rubidium lithium zinc telluride (RbLiZnTe2) (P3m1) by DFT-PBEsol -> E_f -0.79 eV per atom